Computed values

| Crystal | Space group | System | Functional | Remark | Result |
|---|---|---|---|---|---|
| PdTa2 | I4/mcm, tetragonal | - | hybrid DFT (HSE06) | doubtful: it includes the strain energy of another functional's geometry | enthalpy of formation -0.17 eV/atom |
| ordered PbS0.25Se0.5Te0.25 | R3m, rhombohedral | +1.5% biaxial strain in the (11-20) plane | hybrid DFT (HSE06) | - | volume per atom 30.5 Å^3/atom |
| Ag3Mg3Pd2 | P-62m, hexagonal | - | TPSS | - | theoretical VBM–CBM gap 0.00 eV |
| 211 MAX phase AlCV2 | - | -2% uniaxial strain along [11-20] | hybrid DFT (HSE06) | - | lowest optical phonon frequency at Γ (imaginary shown as negative) 114.6 cm^-1 |
| F2INa3 | P-3m1, trigonal | - | DFT (r2SCAN) | without LO-TO splitting | highest optical phonon frequency at Γ 288 cm^-1 |
| ordered Mg0.75Zn0.25Te | P-43m, cubic | +3% biaxial strain in the (111) plane | WC | - | volume per atom 33.1 Å^3/atom |
| C2MgNa2O6 | R-3m, rhombohedral | - | DFT-PBEsol | - | theoretical VBM–CBM gap 3.42 eV |
| HgLaSi | I41md, tetragonal | - | PET-OMAD-S (machine-learned potential) | - | lowest optical phonon frequency at Γ (imaginary shown as negative) -47.99 cm^-1 |
| Al2MoNi | P4/mmm, tetragonal | - | DFT (r2SCAN) | doubtful: differences from other cells or methods may come from unequal k-meshes, smearings or other settings; without LO-TO splitting | highest optical phonon frequency at Γ 403 cm^-1 |
| CaSn2Te3 | Immm | - | DFT-PBEsol | - | theoretical minimum direct band gap 0.666 eV |
| ZrAg5 | P-62m | - | PET-OMAD-S (machine-learned potential) | - | volume per atom 17.4 Å^3/atom |
| ordered CdI1.5Cl1.5 | C2, monoclinic | +3% biaxial strain in the (001) plane, other dimensions held | sX-LDA | - | theoretical minimum direct band gap 3.165 eV |
| AlGaPoS4 | I-4, tetragonal | - | DFT (r2SCAN) | - | cell length a 7.546 Å; lattice constant c 6.104 Å; theoretical density 4.146 g cm⁻³; nearest-neighbor distance averaged over all atoms 2.349 Å |
| AsB3N2 | C222, orthorhombic | - | HSEsol | - | theoretical minimum direct band gap 1.568 eV |
| Na2TaBiO6 | R3 | +1.6% biaxial strain in the (10-10) plane, other dimensions held | DFT (r2SCAN) | - | total (electronic + ionic) dielectric constant 46.9 |
| As2CaNiV | I-4m2, tetragonal | - | hybrid DFT (HSE06) | doubtful: it includes the strain energy of another functional's geometry | enthalpy of formation -0.83 eV/atom |